Computed values

crystal; space group; case; theory; remark; result
CsMoTeO6; P312; (11-20) surface, 5.4 Å film; hybrid DFT (HSE06); -; ionization potential 5.45 eV
K2CdGeSe4; I-4; (100) surface, 11.3 Å film; DFT-PBEsol; -; theoretical minimum direct band gap 1.528 eV
GaSF; P3m1; -; HSE06+D3; -; "lattice parameter a 3.643 Å; lattice constant c 5.093 Å; mass per unit volume 3.427 g/cm³; mean nearest-neighbour (NN) spacing 1.937 Å; ⟨d_NN⟩ for Ga 1.759 Å"
Al2PN; Cm; -; DFT (r2SCAN); doubtful; effective mass of electrons 0.41 mₑ
Ti4RuAlN2 (11-20) surface; P-6m2; t_film = 5.9 Å; hybrid DFT (HSE06); doubtful: it includes the strain energy of another functional's geometry; surface formation energy 2.44 J/m2
MnGa2; P4/mmm; -; PBEsol+DMFT; -; "long-time d-shell moment in the paramagnet (maximum over sites) 1.514 μ_B; largest instantaneous d-shell magnetic moment 2.411 μ_B"
Sn2Si3GeSe12; P1; -; hybrid DFT (HSE06); -; E_mix (ref. SnGe2Se6 and SnSi2Se6, both C2/c) -0.282 meV/atom
B3P2Sb; P3m1; S substituting for P (SP) (site 4 of 4), 1 in every 16 substituted; DFT (r2SCAN); -; ΔE_sub 1.78 eV